| Compound | System | Method | Shortest In-S distance [Å] |
|---|---|---|---|
| one In atom on a free-standing 1H-TaS2 monolayer with a top-bottom S vacancy pair at the closest possible separation | in its adsorbed configuration | rev-vdW-DF2 | 3.21 |